First-principles data

Ta4CuP [P4/mcc, no. 124] by r2SCAN → (ρλ)_max (worst transport axis) 14.6 ×10⁻¹⁶ Ω m²
TbCu2Si2 [I4/mmm, no. 139] by r2SCAN → (ρλ)_max (worst transport axis) 16.8 ×10⁻¹⁶ Ω m²
Sc2SeS [P63/mmc] by r2SCAN → (ρλ)_max (worst transport axis) 55.2 ×10⁻¹⁶ Ω m²
ZrTiGa [P63/mmc, no. 194] by r2SCAN → (ρλ)_max (worst transport axis) 17.4 ×10⁻¹⁶ Ω m²
SrIn3 [Pmmn, no. 59] by r2SCAN → (ρλ)_max (worst transport axis) 82.5 ×10⁻¹⁶ Ω m²
ScRh2B3 [Cmcm, no. 63] by r2SCAN → (ρλ)_max (worst transport axis) 60.9 ×10⁻¹⁶ Ω m²
MgHf2ZrN4 [Imma, no. 74] by r2SCAN → (ρλ)_max (worst transport axis) 14.0 ×10⁻¹⁶ Ω m²
Sr2BiPdO6 [P21/c] by r2SCAN → (ρλ)_max (worst transport axis) 35.6 ×10⁻¹⁶ Ω m²
Ni5ZnTe [P4/mmm, no. 123] by r2SCAN → (ρλ)_max (worst transport axis) 30.6 ×10⁻¹⁶ Ω m²
SmRh2Sn4 [Pnma] by r2SCAN → (ρλ)_max (worst transport axis) 104 ×10⁻¹⁶ Ω m²
Ca2AgZn [P21/m] by r2SCAN → (ρλ)_max (worst transport axis) 19.6 ×10⁻¹⁶ Ω m²
Sc2ZrCu3 [P4/mmm, no. 123] by r2SCAN → (ρλ)_max (worst transport axis) 23.9 ×10⁻¹⁶ Ω m²
Hf3Mo2Pt [P-3m1, no. 164] by r2SCAN → (ρλ)_max (worst transport axis) 13.7 ×10⁻¹⁶ Ω m²
BaPt2Ge2 [C2/m, no. 12] by r2SCAN → (ρλ)_max (worst transport axis) 32.3 ×10⁻¹⁶ Ω m²
Sn2SbAs [R3m] by r2SCAN+rVV10 → (ρλ)_max (worst transport axis) 16.2 ×10⁻¹⁶ Ω m²
Ca3Ag2Si4 [C2/m, no. 12] by r2SCAN → (ρλ)_max (worst transport axis) 52.0 ×10⁻¹⁶ Ω m²
Y4Ni3FeO12 [P-1, no. 2] by r2SCAN+U → (ρλ)_max (worst transport axis) 87.6 ×10⁻¹⁶ Ω m², degree of spin polarization of the current 100 %
Sc2ON [C2/c] by r2SCAN → (ρλ)_max (worst transport axis) 14.4 ×10⁻¹⁶ Ω m²
Sc3Ir2In [P4/mmm, no. 123] by r2SCAN → (ρλ)_max (worst transport axis) 25.9 ×10⁻¹⁶ Ω m²
Hf2TiIn [P4/mmm] by r2SCAN → (ρλ)_max (worst transport axis) 49.2 ×10⁻¹⁶ Ω m²
CaZr2Pd3 [P4/mmm, no. 123] by r2SCAN → (ρλ)_max (worst transport axis) 24.4 ×10⁻¹⁶ Ω m²
Zn11Ga17Al [Cm, no. 8] by r2SCAN → (ρλ)_max (worst transport axis) 18.2 ×10⁻¹⁶ Ω m²
Ag3Ga7 [C2/m] by r2SCAN → (ρλ)_max (worst transport axis) 11.7 ×10⁻¹⁶ Ω m²
Nb2PdSn [P21/m, no. 11] by r2SCAN → (ρλ)_max (worst transport axis) 33.7 ×10⁻¹⁶ Ω m²